HSE run on Ti3Ru (Immm), (010) surface, 4.4 Å film (remark: doubtful: it includes the strain energy of another functional's geometry) finished: specific surface energy = 2.2 J/m2
HSE run on ZnScY2 (P4mm), (110) facet, 9.7 Å film (remark: doubtful: it includes the strain energy of another functional's geometry) finished: specific surface energy = 1.0 J/m2
r²SCAN run on Ga2RhSc3 (P4/mmm), (110) facet, 9.3 Å film finished: specific surface energy = 1.4 J/m2
r²SCAN run on Sn2Au2CuAg (Immm), (001) facet, 6.8 Å film finished: specific surface energy = 0.7 J/m2
r²SCAN run on Zr2MoRh (Fm-3m), (110) surface, 9.2 Å film finished: specific surface energy = 2.2 J/m2
HSE run on PdAu3Sn6 (P21/c), (001) surface, 4.8 Å film (remark: doubtful: it includes the strain energy of another functional's geometry) finished: specific surface energy = 0.5 J/m2
r2SCAN+rVV10 run on Al6NiCo5 (P2/m), (100) facet, 6.0 Å film (remark: doubtful: it includes the strain energy of another functional's geometry) finished: specific surface energy = 2.5 J/m2
r²SCAN run on FeSrO6I (P312), (11-20) facet, 10.4 Å film (remark: not the ground state; doubtful: two programs disagree under PBEsol) finished: specific surface energy = 0.9 J/m2
r²SCAN run on Al2Co3Ti (P4/mmm), (110) facet, 4.1 Å film (remark: doubtful: it includes the strain energy of another functional's geometry) finished: specific surface energy = 2.2 J/m2
GGA-PBEsol run on IrW (P4/mmm), (110) facet, 7.8 Å film finished: specific surface energy = 3.8 J/m2
PET-OMAD-S (machine-learned potential) run on Ca2SnTe3 (P-3m1), (11-20) surface, 4.5 Å film finished: specific surface energy = 0.4 J/m2
HSE run on Sn2Au2Sb (Cmc21), (010) facet, 18.8 Å film (remark: doubtful: it includes the strain energy of another functional's geometry) finished: specific surface energy = 0.5 J/m2
SevenNet-0 (machine-learned potential) run on Y2CS (P63/mmc), (11-20) facet, 5.5 Å film finished: specific surface energy = 1.4 J/m2
r²SCAN run on Nb2LaO6 (C2/m), (110) facet, 14.7 Å film (remark: doubtful: the reference from which the result counts may be unsound) finished: specific surface energy = 0.7 J/m2
GGA-PBEsol run on SnWV (I4/mmm), (110) facet, 6.7 Å film finished: specific surface energy = 2.0 J/m2
optB88-vdW run on Pt2CuZn (R-3m), (11-20) surface, 4.1 Å film (remark: doubtful: it includes the strain energy of another functional's geometry) finished: specific surface energy = 1.8 J/m2
r2SCAN+D4 run on Al2Sr3O6 (I4/mmm), (101) facet, 3.7 Å film finished: specific surface energy = 1.1 J/m2
optB88-vdW run on VNb3 (Fm-3m), (110) facet, 9.1 Å film (remark: doubtful: it includes the strain energy of another functional's geometry) finished: specific surface energy = 2.3 J/m2
EAM (force field) run on TaNi5 (C2/m), (100) surface, 15.2 Å film finished: specific surface energy = 2.0 J/m2
r²SCAN run on Y2CrMoCSi2 (Cm), (010) surface, 7.4 Å film finished: specific surface energy = 2.2 J/m2
MACE-MPA-0 (machine-learned potential) run on HgMgO2 (C2/c), (001) facet, 10.7 Å film finished: specific surface energy = 0.3 J/m2
SevenNet-0 (machine-learned potential) run on Ag2Au8Cr (P-1), (100) facet, 9.8 Å film (remark: not the ground state) finished: specific surface energy = 0.8 J/m2
HSE12s run on Mg3Y4Bi (R-3m), (11-20) surface, 10.6 Å film (remark: doubtful: it includes the strain energy of another functional's geometry) finished: specific surface energy = 0.9 J/m2
GGA-PBEsol run on InCuS2 (R3m), (11-20) facet, 9.7 Å film finished: specific surface energy = 0.4 J/m2
r2SCAN+rVV10 run on SrS2 (C2/c), (010) surface, 6.7 Å film finished: specific surface energy = 0.9 J/m2
HSE run on AuTaHf (P4/nmm), (100) facet, 10.3 Å film (remark: doubtful: it includes the strain energy of another functional's geometry) finished: specific surface energy = 2.3 J/m2
MS-B86bl run on Sc3Se2S (Immm), (001) facet, 22.8 Å film (remark: doubtful: it includes the strain energy of another functional's geometry) finished: specific surface energy = 0.6 J/m2
HISS run on Zn2SeTe (Cm), (010) surface, 10.4 Å film (remark: doubtful: it includes the strain energy of another functional's geometry) finished: specific surface energy = 0.3 J/m2
r²SCAN run on TaMoB (Cmcm), (001) surface, 7.9 Å film finished: specific surface energy = 3.7 J/m2
GGA-PBEsol run on AlNi2Nb (P63/mmc), (11-20) facet, 10.0 Å film finished: specific surface energy = 2.5 J/m2
EAM (force field) run on AlCuAgTi (P4mm), (110) facet, 6.0 Å film finished: specific surface energy = 1.2 J/m2
GGA-PBEsol run on orthorhombic CrB, (100) facet, 5.8 Å film finished: specific surface energy = 4.6 J/m2